Simulation summary

We ran r2SCAN+rVV10 on tetragonal Mg2SiTe4 (P-42c, No. 112) and found that its magnetic moment is 0.00 μB per atom.
When Ag2ScRuO5 (C2/m) is calculated with r2SCAN, the magnetic moment is 0.11 μB per atom.